DFT results

[rev-vdW-DF2] Rh(acac)(cod) adsorbed on Rh(211) precovered with 11.2 B per nm², 1.78 nm² cell, acac: acetylacetonate, cod: 1,5-cyclooctadiene (remark: the surface itself rearranges): d_max(C-O) within the adsorbate = 1.49 Å, d_max(Rh-C) within the adsorbate = 2.13 Å